Relaxed structures from a DFT study of atomic Cl adsorbed on Al/Co-terminated CoAl(110) precovered with 7.7 Cl per nm²

They can include metastable forms and reference structures, such as a clean host or a free molecule. Learned potentials proposed many of the starting structures, and made any amorphous part.

A slab (Al32Cl8Co32), relaxed in rev-vdW-DF2 with the first 32 atoms held:
72
Lattice="9.8332 0 0 -3.2777 9.2708 0 0 0 22.5" pbc="T T F"
Al 0 0 6
Co 2.458 0 6
Al 4.917 0 6
Co 7.375 0 6
Co -0.819 2.318 6
Al 1.639 2.318 6
Co 4.097 2.318 6
Al 6.555 2.318 6
Al -1.639 4.635 6
Co 0.819 4.635 6
Al 3.278 4.635 6
Co 5.736 4.635 6
Co -2.458 6.953 6
Al 0 6.953 6
Co 2.458 6.953 6
Al 4.917 6.953 6
Co 0.819 1.159 8.007
Al 3.278 1.159 8.007
Co 5.736 1.159 8.007
Al 8.194 1.159 8.007
Al 0 3.477 8.007
Co 2.458 3.477 8.007
Al 4.917 3.477 8.007
Co 7.375 3.477 8.007
Co -0.819 5.794 8.007
Al 1.639 5.794 8.007
Co 4.097 5.794 8.007
Al 6.555 5.794 8.007
Al -1.639 8.112 8.007
Co 0.819 8.112 8.007
Al 3.278 8.112 8.007
Co 5.736 8.112 8.007
Al 0 0 9.984
Al 4.916 0 9.984
Co 7.353 0.016 10.041
Co -0.797 2.302 10.042
Al 1.638 2.318 9.984
Co 4.075 2.333 10.042
Al 6.555 2.318 9.984
Al -1.639 4.636 9.983
Al 3.277 4.636 9.984
Co 5.758 4.62 10.042
Co 0.797 4.651 10.041
Co 2.48 6.938 10.042
Al 0 6.954 9.984
Al 4.916 6.953 9.984
Co 7.352 6.969 10.042
Co -0.797 9.255 10.041
Co 5.771 1.134 11.869
Co 0.784 1.183 11.87
Co 2.494 3.451 11.869
Co 7.339 3.502 11.869
Co -0.784 5.769 11.869
Co 4.061 5.819 11.87
Co 0.784 8.137 11.87
Co 5.771 8.087 11.869
Al 3.278 1.159 12.183
Al 8.194 1.16 12.183
Al 0 3.477 12.183
Al 4.916 3.476 12.182
Al 1.639 5.794 12.182
Al 6.555 5.794 12.183
Al -1.639 8.111 12.182
Al 3.278 8.112 12.183
Cl 1.595 0.606 13.966
Cl 4.956 1.705 13.965
Cl 8.151 2.923 13.965
Cl 1.678 4.022 13.965
Cl 4.872 5.241 13.965
Cl -1.6 6.34 13.964
Cl 1.594 7.559 13.966
Cl 4.956 8.658 13.965
